DFT results

1. splitting of chemisorbed HCl into chlorine and hydrogen adatoms on Ir(111) pre-covered by chlorine at 6.8 atoms/nm², 1.03 nm² surface supercell: optB88-vdW//rev-vdW-DF2 (remark: not checked against measurements; an adsorbed state may be short-lived) reaction energy (each species adsorbed separately) -0.84 eV
2. F-covered TiN(100) at a coverage of 11.2 F atoms/nm², starting from the clean surface, reaction 1/2 F2(g) → F(surface), surface unit cell of 0.71 nm²: rev-vdW-DF2//r2SCAN+rVV10 (remark: not checked against measurements; the slab may be too thin) mean reaction energy (from zero up to this coverage) -3.99 eV, mean reaction energy (from 8.4 per nm² up to this coverage) -3.79 eV
3. removal of one fluorine atom from an isolated MoFCl<sub>4</sub> molecule to leave MoCl<sub>4</sub>: ωB97M-V//ωB97X-D3(BJ) (remark: not checked against measurements) bond dissociation energy at 0 K 3.20 eV
4. GaP in F-43m, Mg substituting for Ga at the (110) antiphase boundary, laterally displaced from the ideal structure, net charge -1 e (e > 0): r2SCAN (VASP) (remark: not checked against measurements; the reference site may not be converged) segregation energy (on the site nearest the fault plane, negative if bound) 0.638 eV, segregation energy (on the lowest site near the fault, negative if bound) -0.144 eV
5. bixbyite In<sub>2</sub>O<sub>3</sub>, Mg substituting for In (MgIn), In position of site symmetry C2, defect charge +1, defect density 1E20/cm³, electron-phonon scattering not included: r2SCAN + T-matrix and Boltzmann transport (remark: this method missed its lab check on dopants that give free carriers) lattice thermal conductivity at 300 K (with only the defect's mass change) 12.9 W/(m K)
6. gas-phase dissociative electron attachment e⁻ + SiMe3(SMe) → SiMe3 + SMe⁻: ωB97M-V//ωB97X-D3(BJ) (remark: not checked against measurements) thermochemical threshold energy at 0 K 2.12 eV
7. reactant complex of the gas-phase ligand exchange NiCp2 + AlCl3 → NiCpCl + AlCpCl2, triplet state: ωB97X-D3(BJ) Al-C distance (bond that the reaction forms) 2.18 Å, Al-C Mayer bond order (bond that the reaction forms) 0.53
8. GeSi3 in P-4m2, Hf on Si's site, an ordered alloy, on the 2g site with 2 Si + 2 Ge neighbours at a mean 2.38 Å, with the pure elements as reservoirs: rev-vdW-DF2 with HSE06 band edges (remark: not checked against measurements) formation energy with Fermi level in mid gap 2.34 eV, most stable charge with Fermi level in mid gap 0.00 e
9. reaction Rh(EtCp)* → Rh(cyclo[C(CHCH3)CHCHCHCH])* + H* on Rh(111) precovered with 4.0 N per nm², 1.01 nm² surface supercell: RPBE//rev-vdW-DF2 (remark: this method puts whole depositions too far uphill) reaction energy (each species adsorbed separately) 0.82 eV
10. H<sub>3</sub>O⁺-mediated Si–O bond hydrolysis in Si(OSiH<sub>3</sub>)<sub>2</sub>(OCH<sub>3</sub>)–OSiH<sub>3</sub> (SiO<sub>2</sub> cluster model) in aqueous solution, associative attack at 1 molar etchant, with 3 more water molecules included explicitly: r2SCAN-D4/SMD//B3LYP-D4 (remark: this method missed its lab check; the change with temperature is unreliable; probably too high, as the hydronium must stay beside the bond) log10 of the Eyring rate per bond in s⁻¹ (80 °C, 1 mol/L of etchant) -1.5, log10 of the Eyring rate per bond in s⁻¹ (160 °C, 1 mol/L of etchant) -0.7
11. an isolated pair of neutral Nb and W atoms, lowest electronic state found, relative to the separate atoms: scalar-relativistic MP2 (remark: not checked against measurements) interaction energy (0.9 Å apart) 356.5 eV, interaction energy (1 Å apart) 210.7 eV
12. free pair of neutral tungsten and platinum atoms, lowest state found, E(AB) − E(A) − E(B): scalar-relativistic LDA (remark: not checked against measurements; lacks spin-orbit coupling, which matters here) interaction energy (1.1 Å apart) 176.8 eV, interaction energy (1.2 Å apart) 106.6 eV, interaction energy (1.3 Å apart) 63.40 eV, interaction energy (1.4 Å apart) 36.44 eV, interaction energy (1.5 Å apart) 19.52 eV, interaction energy (1.6 Å apart) 8.986 eV
13. gas-phase dissociative ionization e⁻ + isoprene → CH3C(CH2)CCH2⁺ + H + 2 e⁻, parent molecule: 2-methyl-1,3-butadiene: PBE0-D3(BJ)//ωB97X-D3(BJ) thermochemical threshold energy at 0 K 11.43 eV
14. diamond cubic Si in Fd-3m, pair made of an O interstitial defect and a substitutional Au impurity (O<sub>i</sub>–Au<sub>Si</sub>), charge 0, spin 1/2, about Cs symmetry, nucleus: Si with 1 O at 1.62 Å, 2 Si at 2.33 Å and 1 Au at 2.42 Å, 3.99 Å from the atom with the most spin: PBEsol on HSE06 geometries net spin on the atom (in its Voronoi cell) 0.014 electrons
15. clean Ru(0001) surface, reaction EtOH → OEt* + H* (by O-H scission; EtOH = ethanol), in-plane cell area 1.01 nm², pressure of the gas 10 Pa: transition-state theory on rev-vdW-DF2//r2SCAN+rVV10 (remark: this method missed its lab check on sticking probabilities; assumes that the H is carried off; with estimated vibrations) log10 of the net rate per site in s⁻¹, ignoring competing reactions (150 °C) 3.8, log10 of the net rate per site in s⁻¹, ignoring competing reactions (250 °C) 3.2, log10 of the net rate per site in s⁻¹, ignoring competing reactions (350 °C) 2.8, log10 of the net rate per site in s⁻¹, ignoring competing reactions (450 °C) 2.6
16. Cu in Fm-3m, C_i at the 1/2⟨110⟩ 60° dislocation, 1/2⟨110⟩(111) slip system, dislocation line along ⟨110⟩, one defect every 7.6 Å along the dislocation: PBEsol distance from C to its nearest atom (in the bulk) 1.89 Å, Löwdin charge of C (in the bulk) -1.40 e
17. alpha-quartz SiO<sub>2</sub>, pair made of a F interstitial defect and Al substituting for Si (F<sub>i</sub>–Al<sub>Si</sub>), charge +1, spin 1/2, about C1 symmetry, nucleus: O with 1 Si at 1.66 Å and 1 Al at 1.74 Å, with the most spin: PBEsol on HSE06 geometries (remark: a lower, rearranged state exists; HSE06, which gave the structure, may spread the hole too far) isotropic ¹⁷O hyperfine coupling a -11.9 MHz, axial ¹⁷O hyperfine coupling b (A∥ = a + 2b) -50.0 MHz, net spin on the atom (in its Voronoi cell) 0.328 electrons
18. MoO<sub>2</sub>Br<sub>2</sub>* → MoOBr<sub>2</sub>* + O* on Mo(110) precovered with 14.3 Zn/nm², 1.12 nm² surface supercell: r2SCAN+rVV10//rev-vdW-DF2 (remark: the same calculation in rev-vdW-DF2 missed its lab check on clean surfaces' barriers; DFT didn't follow the whole path) activation barrier from the adsorbed reactant 1.20 eV, energy of the transition state relative to the gas-phase reactant -0.62 eV, energy of the transition state less that on the clean surface, both relative to the gas 5.09 eV
19. non-crystalline In–Ga–Zn oxide with [In]:[Ga]:[Zn] = 3:2:1, In atom (bonded to 5 O; 3.49 Å from the defect) at interstitial H (charge +1; as a hydroxyl; nearest metals Ga at 2.4 Å, Ga at 2.7 Å, In at 2.8 Å, Ga at 3.1 Å and Ga at 3.4 Å): r²SCAN (remark: not checked against measurements; a learned potential made the glass; without the cell's charged background, about 0.2 eV higher per unit of positive charge; with the core hole its sign may differ) initial-state In 1s binding-energy shift (relative to its element's mean in the defect-free film) 0.51 eV, initial-state In 1s binding-energy shift (relative to the same atom without the defect) -0.01 eV
20. the aqueous cleavage of the Si-N bond of Si(NH2)3-NHSi(NH2)3 (a cluster model of silicon nitride) by HF, 3 further explicit waters, etchant at 1 mol/L, associative path: PBE0-D3(BJ)/SMD//B3LYP-D4 (remark: this method missed its lab check; the change with temperature is unreliable; probably overstates the barrier, as another protonated group would leave first; ωB97M-V's Si-N barriers are far below those from measured etch rates) log10 of the Eyring rate per bond in s⁻¹ (80 °C, 1 mol/L of etchant) 5.4
21. the second intermediate in the aqueous cleavage of the Si-N bond of Si(OSiH3)2(OH)-NHSiH3 (a cluster model of silicon oxynitride) by water, 3 further explicit waters, in pure water, associative path; at this point: adduct: B3LYP-D4/C-PCM Si-N distance (bond to the leaving group) 1.780 Å
22. InGaZnO<sub>4</sub> (amorphous, quench rate = 3 K/ps), Zn atom (with a share of the trapped electrons; neighbours O at 1.97, 2.03 and 2.18 Å; nearest metal Ga at 2.44 Å; 1.89 Å from the defect) at an O vacancy holding one H (charge -1; as H on metal; the missing O was bonded to 1 In, 1 Ga and 2 Zn; nearest metals Ga at 1.7 Å, Zn at 1.9 Å, In at 2.4 Å, Zn at 2.5 Å and Ga at 3.5 Å): r²SCAN (remark: such values missed their lab check; a learned potential made the glass; it may ionize in a larger cell; metals trap two of the electrons, and in HSE06 such forms are almost never as stable as charge +1; the sign means little, as η is near 1) quadrupole coupling C_Q of ⁶⁷Zn -17.1 MHz, field-gradient asymmetry η 0.95
23. β-SiC, pair made of N substituting for C and B substituting for C (NC–BC), lowest-energy configuration for each charge state: HSE06 (remark: not checked against measurements) change in formation energy at a hydrostatic volume change of -1.5% (charge +1, Fermi level at the valence band top) 41 meV, change in formation energy at a hydrostatic volume change of +1.5% (charge +1, Fermi level at the valence band top) -42 meV, change in formation energy at -2% biaxial strain in the (001) plane in the most favourable orientation (charge +1, Fermi level at the valence band top) 34 meV, change in formation energy at +2% biaxial strain in the (001) plane in the most favourable orientation (charge +1, Fermi level at the valence band top) -13 meV, change in formation energy at -1% strain under uniaxial stress along [110] in the most favourable orientation (charge +1, Fermi level at the valence band top) 14 meV, change in formation energy at +1% strain under uniaxial stress along [110] in the most favourable orientation (charge +1, Fermi level at the valence band top) -2 meV
24. gaseous CH3CHNH, 10 Pa in a N<sub>2</sub> background of 100 Pa: unimolecular rate theory on ωB97M-V//PBE0-D3(BJ) (remark: this method missed its lab check on main-group rates; faster routes may be missing) log10 of an upper bound on the total one-step unimolecular decomposition rate in s⁻¹ (100 °C) -35.6, log10 of an upper bound on the total one-step unimolecular decomposition rate in s⁻¹ (200 °C) -24.5, log10 of an upper bound on the total one-step unimolecular decomposition rate in s⁻¹ (300 °C) -17.3, log10 of an upper bound on the total one-step unimolecular decomposition rate in s⁻¹ (400 °C) -12.3, temperature at which an upper bound on the total one-step unimolecular decomposition rate reaches 0.01 s⁻¹ 800 °C